Calculated properties

HfZr2SnO8 (P2) was studied in DFT-r2SCAN, where its average volume per atom equals 12.3 Å3/atom.
Within r2SCAN+rVV10, rhombohedral K2AuGa (#160) is found to have an average volume per atom of 38.5 Å3/atom.
Within DFT-r2SCAN, BaNiSn3 (I4mm) is found to have an average volume per atom of 25.6 Å3/atom.
rhombohedral LaCr8Ti7F48 (#148) was studied in r2SCAN+U, where its average volume per atom equals 12.8 Å3/atom.
rhombohedral La2MgNiO6 (#148) was studied in r2SCAN+rVV10, where its average volume per atom equals 11.3 Å3/atom.
Within HSE06+D3, tetragonal PbTe3 (#113) is found to have an average volume per atom of 29.6 Å3/atom.
Within DFT-r2SCAN, hexagonal Lu3PbC2 (#194) is found to have an average volume per atom of 19.1 Å3/atom.
triclinic In7TaSe20 (#1) was studied in r2SCAN+rVV10, where its average volume per atom equals 28.9 Å3/atom.